DFT results

According to ωB97M-V//ωB97X-D3(BJ), the F⁻ + SbF dissociation channel of isolated SbF$_{2}$⁻ (remark: not checked against measurements) has a dissociation energy at 0 K of 2.58 eV. At the ωB97M-V//ωB97X-D3(BJ) level, gas-phase fragmentation of the VBr$_{4}$⁻ anion to VBr$_{3}$⁻ and atomic bromine (remark: not checked against measurements; unsure, as CCSD(T) disagrees) shows a dissociation energy at 0 K of 3.15 eV. According to ωB97M-V//ωB97X-D3(BJ), the gas-phase dissociation SnF4(OMe2)⁺ (in loosely held pieces) → SnF4⁺ + Me2O (remark: not checked against measurements) has a dissociation energy at 0 K of 4.56 eV. According to ωB97M-V//ωB97X-D3(BJ), the gas-phase dissociation SiMe(OMe)2⁻ → Si(OMe)2 + CH3⁻ (remark: not checked against measurements) has a dissociation energy at 0 K of 2.74 eV. According to ωB97M-V//ωB97X-D3(BJ), the gas-phase dissociation GaMeCl⁺ → GaMe⁺ + Cl (remark: not checked against measurements) has a dissociation energy at 0 K of 3.75 eV. At the ωB97M-V//ωB97X-D3(BJ) level, gas-phase formation of SH⁻ from La(SH)⁻ by loss of atomic La (remark: not checked against measurements; an atom's spin-orbit lowering may be too small) shows a dissociation energy at 0 K of 2.32 eV. At the ωB97M-V//ωB97X-D3(BJ) level, the gas-phase dissociation ZrEtCl3⁺ → ZrCl3⁺ + C2H5 (remark: not checked against measurements) shows a dissociation energy at 0 K of 1.71 eV. According to ωB97M-V//ωB97X-D3(BJ), gas-phase fragmentation of the SnF$_{2}$Cl⁻ anion to SnFCl⁻ and atomic fluorine (remark: not checked against measurements) has a dissociation energy at 0 K of 5.52 eV.